ZrC in Fm-3m, Nb diffusion via vacancies, substitutional on the Zr site, paired with V_Zr by DFT-r2SCAN (remark: not checked against measurements; a lower path may be missing; may be too low, as another hop didn't converge; activation energies built on it missed their lab check) → migration energy for three-dimensional diffusion 5.49 eV, highest saddle-point energy for solute jumps, relative to the most stable solute–vacancy pair 5.49 eV
anatase TiO2 in I41/amd, Y on Ti's site, net spin 1 μB at charge 0 and 0 μB at charge -1 by DFT-HSE06 (remark: the same atoms are lower as another defect; from an extrapolated curve; such values missed their lab check) → ΔE_rel at q = 0, initial geometry q = -1 1.33 eV, Huang–Rhys factor in charge state 0, starting from the geometry of charge state -1 33
corundum (Al2O3), defect pair of a Ge substitutional on Al and a Ca substitutional on Al (Ge_{Al}–Ca_{Al}), charge +2, spin 1, about C1 symmetry, nucleus: Ca with 6 O at 2.07 to 2.35 Å, part of the defect, 4.13 Å from the atom with the most spin by r2SCAN on HSE06 geometries (remark: the isotropic part lacks core polarization) → A_iso(⁴³Ca) -11.5 MHz, anisotropic ⁴³Ca hyperfine constant b (A∥ = a + 2b) -1.66 MHz
wurtzite GaN, defect pair of a S substitutional on N and a F substitutional on N (S_{N}–F_{N}), total spin moment of 0 μB in the +3 charge state and 1 μB in the +2 charge state, with a metastable structure in the +3 charge state by HISS (remark: one charge is never the lowest (negative U); the pair isn't bound at some charges; from an extrapolated curve; such values missed their lab check) → ΔE_rel at q = +2, initial geometry q = +3 1.49 eV
Si0.5Ge0.5(100)(2×1) surface with one hydrogen atom bonded to each end of every dimer, Zr atom (in Cl3Zr; bonded to 3 Cl, and to Si of the surface) of the adsorbed product of the step Si-H* + ZrCl4 → Si-ZrCl3* + HCl, surface concentration Γ = 0.82 nm⁻² by PBEsol ΔSCF on r2SCAN+rVV10 geometries (remark: its lab check passed, but had no case like this; one random arrangement of the alloy; its calibration, in a metal, may not carry over; the product may have lower forms; less sure, as electrons probably drifted into a level that the hole pulls down; less sure for a transition metal in a compound) → Zr 3d5/2 core-level binding energy (CLBE, from the surface's pre-adsorption vacuum level, aligned to one measured peak) 185.85 eV
amorphous SiO2 with 4.1×10¹⁴ OH/cm², reaction O-H* + O-GeH3* → (O)2GeH2* + H2 (later ligand exchange; following O-H* + Ge2H6 → O-GeH3* + GeH4; the grafted Ge is bonded to one O of the surface; GeH3 = germyl), lateral cell area of 1.45 nm² by HSE06-D3(BJ)//r2SCAN+rVV10 (remark: not checked against measurements; one patch of a glass that a learned potential made) → reaction energy to the separated products at the best site found 0.21 eV
Ga-doped monoclinic ZrO2 (P21/c) with Ga on 12.5% of cation sites and charge-compensating vacancies on 3.12% of O sites, on a (111) polar-phase template at 0% epitaxial strain, in its own energetically favored orientation, one Zr28Ga4O62 quasirandom configuration by r2SCAN+rVV10 (remark: not checked against measurements; the monoclinic phase is strongly distorted) → smallest of the three pseudocubic lattice parameters 5.079 angstrom, median of the three pseudocubic lattice parameters 5.163 angstrom, longest cell edge in the pseudocubic setting 5.405 angstrom
bare GaAs(110), C atom (in CH3O; bonded to 3 H and O) of the adsorbed product of the step MeOH → OMe* + H* (MeOH dissociates at a bond to H), coverage 0.74 per nm² by HSE06 ΔSCF on r2SCAN+rVV10 geometries (remark: its lab check passed, but had no case like this; the product may have lower forms) → C 1s core-level binding energy (CLBE, from the surface's pre-adsorption vacuum level, aligned to one measured peak) 290.40 eV
monoclinic HfO2, defect pair of a Si substitutional on Hf and a La substitutional on Hf (Si_{Hf}–La_{Hf}), charge 0, spin 1/2, about C1 symmetry, nucleus: Si with 5 O at 1.67 to 1.84 Å, part of the defect, 2.99 Å from the atom with the most spin by DD-PBE0 on HSE06 geometries (remark: a lower, rearranged state exists) → local spin population from Voronoi analysis -0.003 electrons
amorphous InZnO_x (In/Zn = 1/5), Zn atom (neighbours O at 1.95, 1.96, 2.05, 2.12 and 2.45 Å; nearest metal Zn at 2.87 Å; 5.66 Å from the defect) at an O vacancy holding one H (charge 0; as H on metal; the missing O was bonded to 3 In; nearest metals In at 2.1 Å, In at 2.2 Å, In at 2.8 Å, In at 3.5 Å and Zn at 3.6 Å) by LAK on r2SCAN geometries (remark: a learned potential made the glass; it may ionize in a larger cell; this form is never the stable one in HSE06) → local s spin magnetization inside the PAW sphere 0.002 electrons, p contribution to the atom's net spin in its projector augmented-wave (PAW) sphere 0.002 electrons, d-orbital spin population in the atom's PAW sphere 0.002 electrons
H-covered diamond(111), neutral Al atom on C's site, 0.88 nm² cell by r2SCAN+rVV10 → q_Bader(Al), first atomic layer 2.37 e, Bader atomic charge of Al in layer 2 2.40 e, QTAIM charge of the Al atom in the third atomic layer 2.41 e, q(Al), Bader, 4th atomic layer 2.41 e, Bader charge of the Al atom (in the eighth atomic layer) 2.41 e, Bader charge of the Al atom (in the top atomic layer, without that site's H) 2.27 e
Zn2SiO4 glass, reaction Zn-O + HF → Zn-F + H-O of one molecule with one Zn-O bond, for a single typical 2.05 Å bond, target Zn 4-fold coordinated by O, leaving O attached to 1 Si and 2 Zn at 104° and 116° to the bond by transition-state theory on r2SCAN+rVV10 (remark: not checked against measurements; a learned potential made the glass; other bonds change too; the search is unsure in glasses with a metal; rough, as the saddle's unstable mode wasn't resolved; no tunnelling or back reaction) → lg k at 400 °C (rate constant k in s⁻¹, reactant molecule already beside the bond) 4.3, reaction rate per bond at 400 °C in equilibrium with a gas reservoir at 1 bar (log10 of the value in s⁻¹) -1.0, lg k at 900 °C (rate constant k in s⁻¹, reactant molecule already beside the bond) 7.9, reaction rate per bond at 900 °C in equilibrium with a gas reservoir at 1 bar (log10 of the value in s⁻¹) 1.7